According to LAK, CrTi2N3 [I4/mmm] has a formation energy of -1.45 eV atom⁻¹.
According to PET-MAD-S 1.6 (machine-learned potential), Au2MgSiS2Se2 [C2] has a GH of 11.90 GPa, a polycrystalline Young's modulus (Hill) of 30.74 GPa, a Poisson's ratio (Hill) of 0.291, a polycrystalline longitudinal sound velocity of 2.624 km/s, a S-wave velocity of the polycrystalline material of 1.424 km/s and a Debye temperature from elastic constants of 164.8 K.
According to DFT (r2SCAN), In3AuPd5 [P63/mcm] (pressure: 2.5 GPa) has a unit-cell parameter a of 7.873 angstrom, a lattice constant c of 5.604 angstrom, a crystallographic density Dx of 11.85 g/cm3, an average nearest-neighbour interatomic distance of 2.670 angstrom and an avg. NN distance at the In site (9 neighbors) of 2.793 angstrom.
According to DFT-PBEsol, Ga2In2Au7 [C2/m] ((001) in-plane biaxial strain of -1%) has a unit-cell parameter a of 11.91 angstrom, a unit cell dimension b of 8.774 angstrom, a lattice constant c of 4.292 angstrom, a crystallographic density Dx of 13.67 g/cm3, an average nearest-neighbour interatomic distance of 2.624 angstrom and a minimum distance from Ga to its nearest neighbors of 2.557 angstrom.
At the PET-MAD-S 1.6 (machine-learned potential) level, sulfur (S) [P3221] (remark: without LO-TO splitting) shows a top zone-centre optical mode of 467 1/cm. Measurements on S (orthorhombic (rhombic), Fddd) find a highest zone-centre phonon of 477 cm⁻¹ (100 K, Raman-active Ag internal mode, Raman scattering).
According to SevenNet-l3i5 (machine-learned potential), TaHfSi3C5 [Cm] has an atomic volume of 12.2 Å^3/atom.
According to AM05, MoHf4C2N3 [I4mm] has a DOS within ~0.2 eV of EF of 0.368 states/eV per atom.
According to hybrid DFT (HSE06), HgBeGe2P4 [Aem2] has a configurational energy (I-4 ordering taken as zero) of 29.39 meV atom⁻¹.
At the hybrid DFT (HSE06) level, AlNa2H5 [P4/mmm] (+3.6% biaxial strain in (110), no Poisson relaxation) shows a calculated smallest direct gap of 3.120 eV, a hole eff. mass (directional harmonic avg.) of 0.975 mₑ, a median optical transition energy E_med of 8.083 eV, a strain-induced change in total energy of 5.763 meV atom⁻¹ and an average in-plane stress (tensile positive) of 2.112 GPa.
At the DFT-PBEsol level, AlScN2 [C2/m] (at the lattice parameters of InAlN2) shows a hole eff. mass (directional harmonic avg.) of 0.433 mₑ.
At the DFT (LDA) level, ε-FeSi-type nickel monosilicide (under +3% shear between [001] and [110]) shows a DOS within ~0.2 eV of EF of 0.337 states/eV per atom.
At the HISS+SOC level, LiLu2NbO6 [P21/c] shows a calculated smallest direct gap of 6.081 eV.
At the hybrid DFT (HSE06) level, GaInB2N4 [I-42m] shows a Debye temperature from elastic constants of 790.4 K.
According to MACE-MPA-0 (machine-learned potential), Al4AgNiCo2 [Pmm2] has a GH of 52.98 GPa, a polycrystalline Young's modulus (Hill) of 142.8 GPa, a Poisson's ratio (Hill) of 0.348, a polycrystalline longitudinal sound velocity of 5.980 km/s, a S-wave velocity of the polycrystalline material of 2.891 km/s and a Debye temperature from elastic constants of 413.0 K.
At the evGW0@r2SCAN level, RbCsO2 [C2/c] (at the lattice parameters of CsKO2) shows a calculated band gap of 4.22 eV.
At the BEEF-vdW level, ScAgGe2 [P4/nmm] shows a formation energy of -0.30 eV atom⁻¹.